Computed values

- gas-phase reaction SiCl3 → SiCl2 + Cl: ωB97M-V//PBE0-D3(BJ) bond dissociation energy at 298 K (as an enthalpy) 265.4 kJ mol⁻¹, ΔG (298 K, 1 bar) 228 kJ mol⁻¹, ΔG (500 K, 1 bar) 202 kJ mol⁻¹, ΔG (700 K, 1 bar) 176 kJ mol⁻¹
- freestanding (101)-oriented monoclinic Hf$_{0.5}$Zr$_{0.5}$O$_{2}$ (P21/c) thin film with a thickness of 8 cation layers, alternating Hf and Zr planes, bare surfaces: r2SCAN+rVV10 (remark: not checked against measurements) cation Bader charge averaged over cation layer 1 on both sides (layer 1 = outermost) 2.55 e, cation Bader charge averaged over cation layer 2 on both sides (layer 1 = outermost) 2.65 e, cation Bader charge averaged over cation layer 3 on both sides (layer 1 = outermost) 2.66 e, cation Bader charge averaged over cation layer 4 on both sides (layer 1 = outermost) 2.66 e
- (allyl)(cyclopentadienyl)palladium adsorbed on hydroxylated α-Al2O3(0001), with 15.3 bridging OH per nm², 0.73 intact molecules per nm²: r2SCAN+rVV10 Bader charge on the adsorbate (net, positive for electron loss) 0.01 e, E$_{vac}$(after adsorption) − E$_{vac}$(before adsorption) 0.05 eV
- reaction Ti(N(CH3)2)2* → Ti(CH3NCH2)(N(CH3)2)* + H* on N/Ti-terminated TiN(100): harmonic transition-state theory on RPBE//rev-vdW-DF2 (remark: the barrier may be too low, as DFT didn't follow the whole path) log10 of the rate constant of the forward reaction in s⁻¹ at 200 °C 8.2, log10 of the rate constant of the forward reaction in s⁻¹ at 300 °C 9.0, log10 of the rate constant of the forward reaction in s⁻¹ at 400 °C 9.7, log10 of the reverse rate coefficient in s⁻¹ per surface site at 300 °C, for unit coverages of the reacting species 13.1